ZnInAsTe (Pmn2_1, no. 31)
functional: r2SCAN+rVV10
calculated Kane energy of the transition across the least direct gap: 14.04 eV

gasparite-(La) (lanthanum arsenate)
functional: r2SCAN, of the electrons alone, at long wavelengths
refractive index: 1.893
birefringence: 0.056

Sc2SeSI2 (Pmm2)
functional: HSE06
calculated band gap: 2.11 eV

GeSi4C5 (I-4)
functional: r2SCAN
density: 3.83 g/cm³
energy above competing phases: 75 meV/atom
cohesive energy: 6.23 eV/atom

Sr3WO6 (tristrontium tungstate) (P2_1/c, no. 14)
functional: r2SCAN
magnetic moment: 0.00 μB per atom

Sr3CdZn5O9 (Cc, no. 9)
functional: PBEsol
magnetic moment: 0.00 μB per atom

Zn2Si5O12 (P1)
functional: r2SCAN
density: 3.02 g/cm³
cohesive energy: 5.88 eV/atom

cubic K2LiAlF6 (Fm-3m, no. 225)
functional: DD-r2SCANH
calculated band gap: 14.26 eV